## AlMo2C (R3m, rhombohedral)
DFT-r2SCAN results
volume: 13.2 Å³/atom

## Mg4CsAs3 (P4/mmm, tetragonal), neutral As vacancy (VAs) (8-fold site), 32-site supercell
DFT-PBEsol results
remark: doubtful: the moment doesn't fit the electron count, so bands are partly filled on this k-mesh
total spin magnetic moment of the cell: 0.853 Bohr magnetons
largest local spin magnetic moment μ_spin: 0.019 Bohr magnetons

## TiZrHfS6, 2D form
HSEsol results
ionization potential (IP): 6.84 eV

## ScLuY2S6 (C2/m, monoclinic)
DFT (LDA) results
volume: 20.0 Å³/atom

## AlCr5 (Cmmm, orthorhombic), substitutional Ge impurity at the Al site (GeAl), sublattice concentration 1/4
r2SCAN+rVV10 results
remark: doubtful
total spin magnetic moment of the cell: 11 Bohr magnetons
largest local spin magnetic moment μ_spin: 2.628 Bohr magnetons

## InTl4I5, thin film exposing the (010) face, thickness ≈ 10 Å, Ag substituted for the outermost In
HISS results
calculated band gap: 2.71 eV

## TaZrHfS6 (P312, trigonal), 2D form, 2-layer
vdW-DF-cx results
vacuum work function: 5.39 eV

## MnFrBr3 (P6_3/mmc, hexagonal)
LDA+U results
remark: not the ground state
largest local spin magnetic moment μ_spin: 4.568 Bohr magnetons